compound, space group, system, theory, remark, log10 of the vacancies per host atom needed to trap half of the N (100 °C), log10 of the vacancies per host atom needed to trap half of the N (400 °C), log10 of the vacancies per host atom needed to trap half of the N (800 °C)
Nb, Im-3m, N trapped at a vacancy, RPBE on rescaled r2SCAN geometries, not checked against measurements, -4.5, -2.9, -2.2
tetragonal CuAl₂ (copper dialuminide), I4/mcm, V_Cu–N complex, r2SCAN+rVV10 on rescaled r2SCAN geometries, not checked against measurements, -4.4, -2.9, -2.2